DFT results

EuB2S4 (space group I422) by r²SCAN+rVV10 -> formation enthalpy -1.09 eV per atom
ReRuRh (space group Cmcm) by r²SCAN -> formation enthalpy -0.15 eV per atom
ν-dysprosium borate by r²SCAN -> formation enthalpy -3.38 eV per atom
BiCdF6 (space group R-3) by r²SCAN -> formation enthalpy -2.26 eV per atom
β-tellurium dioxide (space group Pbca) by r²SCAN -> formation enthalpy -1.06 eV per atom [measured: formation enthalpy -323 kJ/mol, or -1.12 eV/atom (orthorhombic)]
Na2In2GeS6 (space group I-42d) by r²SCAN+rVV10 -> formation enthalpy -0.88 eV per atom
YFeCo (space group Imma) by r²SCAN -> formation enthalpy -0.07 eV per atom
RbTaReO6 (space group Cm) by r²SCAN+rVV10 -> formation enthalpy -2.40 eV per atom
Tl6AsCl3 (space group R-3c) by r²SCAN+rVV10 -> formation enthalpy -0.61 eV per atom
ordered W0.5Mo0.5B2 (space group P-6m2) by r²SCAN -> formation enthalpy -0.39 eV per atom
Sc3Al(BO3)4 (space group R32) by GGA-PBE -> formation enthalpy -2.82 eV per atom
SrTiNF3 (space group Cmc21) by r²SCAN+rVV10 -> formation enthalpy -3.16 eV per atom
Rb3MnO4 (space group P21/m) by GGA-PBE -> formation enthalpy -1.70 eV per atom
LiCd13Ti6Cl38 (space group R-3) by r²SCAN+U+rVV10 -> formation enthalpy -1.49 eV per atom
La2MoO6 (space group C2) by HSE -> formation enthalpy -2.94 eV per atom
Ni2RhPtZn4 (space group I4/mmm) by r²SCAN -> formation enthalpy -0.41 eV per atom